Calculated properties

Within r²SCAN, Al3Rh(0001) (P6_3/mmc) (3.9 Å slab) is found to have a workfunction of 3.39 eV.